Compound  Space group  System  Method  Remark  Result
La8 Te1  #189  +3% (11-20) biaxial strain  PET-OMat-S (machine-learned potential)  -  E(ε) − E(0) 8.700 meV per atom; mean biaxial stress (tension positive) 1.214 GPa
Hg1 S2 Zn1  #156  -3% (0001) biaxial strain  LDA  -  E(ε) − E(0) 14.17 meV per atom; mean biaxial stress (tension positive) -3.484 GPa
Al4 Ga1 In2 P7  #44  -1% (001) biaxial strain  MACE-MPA-0 (machine-learned potential)  -  E(ε) − E(0) 1.605 meV per atom; mean biaxial stress (tension positive) -1.157 GPa
Al2 Ga1 Lu1 O6  #146  (10-10) biaxial strain, ε<sub>∥</sub> = +2.4%, ε<sub>⊥</sub> = 0  CHGNet 0.3.0 (machine-learned potential)  -  E(ε) − E(0) 12.45 meV per atom; mean biaxial stress (tension positive) 6.991 GPa
barium iron niobate  #123  -1.6% (110) biaxial strain  CHGNet 0.3.0 (machine-learned potential)  -  E(ε) − E(0) 4.611 meV per atom; mean biaxial stress (tension positive) -3.411 GPa
Bi2 Ge2 Te5  #8  +1% (010) biaxial strain  optB88-vdW  -  E(ε) − E(0) 1.238 meV per atom; mean biaxial stress (tension positive) 0.556 GPa
PbCdSnTe3  Cm  +4.5% uniaxial strain along [100], other dimensions held  PBE  -  E(ε) − E(0) 5.569 meV per atom; σ<sub>uniaxial</sub> (tensile > 0) 1.022 GPa
O6 Pb2 Sn1 Zr1  #38  (100) biaxial strain, ε<sub>∥</sub> = -2.25%, ε<sub>⊥</sub> = 0  PBEsol  doubtful  E(ε) − E(0) 17.62 meV per atom
ReO3-type tungsten trioxide  -  (110) biaxial strain, ε<sub>∥</sub> = +1.6%, ε<sub>⊥</sub> = 0  LDA  -  E(ε) − E(0) 11.94 meV per atom; mean biaxial stress (tension positive) 8.975 GPa
Bi1 Li4 Nb2 O12 Ta1  #146  under uniaxial strain of +3% in the [0001] direction  rev-vdW-DF2  doubtful: it includes the strain energy of another functional's geometry  E(ε) − E(0) 2.681 meV per atom
Hf2 N3 Nb1  #164  +4.5% strain along [0001], no Poisson relaxation  PET-OMAD-S (machine-learned potential)  -  E(ε) − E(0) 27.17 meV per atom; σ<sub>uniaxial</sub> (tensile > 0) 16.21 GPa
Nb3Rh  Pm-3n  +1.6% biaxial strain in the (001) plane, other dimensions held  PET-OMAD-S (machine-learned potential)  -  E(ε) − E(0) 11.13 meV per atom; mean biaxial stress (tension positive) 6.453 GPa